Simulation summary

AlN(0001) with 75% F coverage relative to the top-layer Al sites, surface Al atom (bonded to 3 N, and to N of the adsorbate; 1.6 Å below the adsorbate-free surface's top heavy atom; one of 2 alike) beside intact adsorbed Hf(NMe2)4, at a coverage of 1.00/nm² / r2SCAN ΔSCF on r2SCAN+rVV10 geometries (remark: its lab check passed, but had no case like this; the slab has an unscreened polarization field; partly dissociated, with a bond stretched by over 18%; the slab's own field lowers the top's lines by roughly 0.55 eV against the substrate's; a bond of the surface opens) / core-level Al 2p3/2 binding-energy shift (relative to the substrate's own line): 0.05 eV / initial-state part of the Al 2p3/2 shift (relative to the substrate's own line): 0.05 eV
Al₂O₃(0001) (α phase, clean surface), surface Al atom (bonded to 5 O; 0.7 Å below the adsorbate-free surface's top heavy atom) beside intact adsorbed SnCl4, at a coverage of 0.73/nm² / HSE06 ΔSCF on r2SCAN+rVV10 geometries (remark: its lab check passed, but had no case like this; partly dissociated, with a bond stretched by over 18%; at best metastable, as a reacted form is lower) / core-level Al 2p3/2 binding-energy shift (relative to the substrate's own line): -0.15 eV